When Clᵢ in cubic dysprosium oxide Dy₂O₃ [#206] is calculated with DFT (r2SCAN) (remark: this charge state isn't settled), the closest chlorine–oxygen distance, charge state +3 is 1.67 Å.
We ran hybrid DFT (HSE06) on Clᵢ in ferroelectric TaLiO₃ [#161] (remark: the guest may have taken a host atom's site) and found that its closest chlorine–oxygen distance, charge state +5 is 1.50 Å.